DFT results

Q: What does HSE06 on r²SCAN geometries give for an O atom (bonded to 1 In, 1 Ga and 2 Zn at 1.91 to 2.35 Å) in amorphous InGaZnO4 (defect-free, quenched sample 7) (remark: such values missed their lab check; a learned potential made the glass)?
A: The ¹⁷O quadrupolar coupling constant C_Q is -1.25 MHz.